At the LDA level, a sheet of CdI2 (-2% biaxial strain in its plane) shows an ionisation energy of 6.22 eV. At the r²SCAN level, a 2D form of Bi2 S3 shows an ionisation energy of 6.65 eV. At the LDA level, a 2D form of Ge2 S3 Se5 Sn2 (remark: doubtful) shows an ionisation energy of 6.20 eV. At the GGA-PBE level, a 2D form of Mo1 S4 W1 (both in-plane lattice constants changed by -0.5%) shows an ionisation energy of 5.81 eV. According to HSE, a 2D form of S1 Se3 Ti2 (both in-plane lattice constants changed by +1.5%) has an ionisation energy of 6.87 eV. According to LDA, a 2D form of S4 Sn1 Zr1 (ΔL/L0 = +2.4% along the in-plane direction orthogonal to a shortest lattice vector, other dimensions clamped) has an ionisation energy of 6.76 eV. According to r²SCAN, a sheet of GeSb2Se2Te2 (remark: doubtful) has an ionisation energy of 4.41 eV. At the WC level, a sheet of Pb2SSe (remark: doubtful) shows an ionisation energy of 4.40 eV.